First-principles data

monoclinic RbHgBrF2 (P2_1/m, no. 11)
functional: r2SCAN+rVV10
distance to the next valence band: 0.14 eV